Calculated properties

[DFT-r2SCAN] GdHf6NbO16 (space group P1): formation energy per atom = -3.7 eV per atom
[DFT-r2SCAN] YTh2GeSi4 (space group Amm2): formation energy per atom = -0.7 eV per atom